Computed values

Within r2SCAN-D4/SMD//B3LYP-D4, the SiF-Si bond at a vertex of a ten-atom silicon cage with H caps, as on Si(111), under oxidation by HO2⁻ in water (3 additional explicit water molecules, 1 M etchant, stepwise oxidation) (remark: this method missed its lab check) is found to have a maximum Gibbs energy rise from the reactants or any on- or off-path minimum to a later transition state at 25 °C of 55.2 kJ/mol and a per-bond log10 TST rate (rate in s⁻¹) for 1 M etchant at T = 25 °C of 3.1.

silicon–silicon bond cleavage of SiH3–SiH3 by F⁻ in water, modelling silicon (no added explicit water, 1 mol L⁻¹ etchant, associative reaction path) was studied in LC-ωPBE-D3(BJ)/SMD//B3LYP-D4 (remark: this method missed its lab check; rough, as its top isn't a saddle; with so few waters the barrier may be far off), where its activation free energy at 25 °C (largest rise from the reactants or any earlier minimum) equals 50.9 kJ/mol and its per-bond log10 TST rate (rate in s⁻¹) for 1 M etchant at T = 25 °C equals 3.9.

the aqueous cleavage of the Si-C bond of Si(OH)3-CH2F (a cluster model of a low-k film, as made or after a plasma) by acid hydrolysis with H3O⁺ (with 3 extra explicit water molecules and 1 M etchant, via an associative route other than the lowest route identified) was studied in ωB97M-V/C-PCM//B3LYP-D4 (remark: this method missed its lab check; probably too high, as the hydronium must stay beside the bond), where its activation free energy at 25 °C (largest rise from the reactants or any earlier minimum) equals 200.1 kJ/mol.

Within ωB97M-V/SMD//B3LYP-D4, the aqueous NbO(OH)2-ONbO(OH)2 + H3PO4 reaction (Nb–O cleavage, Nb2O5 cluster model) (1 M etchant, 3 extra explicit solvent waters, competing path to the lowest found, bond from metal to incoming group forms first) (remark: this method missed its lab check; rough, as a constrained structure stands in for a saddle; the metal has fewer neighbors than in many solids, so may react far more easily than its film; the metal may hold too few waters; ωB97M-V's barriers on metals are below measured ones; forms with a further bridge, which can be much lower, were left out) is found to have an activation free energy at 25 °C (largest rise from the reactants or any earlier minimum) of 46.1 kJ/mol.